DFT results

With DFT (PBEsol), we obtain for Ba₃SrSn₂O₈ in Cm a mixing enthalpy with respect to Cmce Sr₂SnO₄ and Cmce Ba₂SnO₄ of 8.836 meV/atom.